DFT results

Q: What does r2SCAN+rVV10 give for Nb,N-codoped polar orthorhombic HfO2 (Pca2₁) with Nb on 6.25% of cation sites and N on 3.12% of anion sites (unstressed, disorder represented by a single Hf30Nb2O62N2 quasirandom cell)?
A: The effective CN of Nb is 6.2, the average length of bonds to Nb is 2.053 Å, the effective CN of Hf is 6.8, the average length of bonds to Hf is 2.132 Å, the effective CN of O is 3.4 and the average length of bonds to O is 2.127 Å.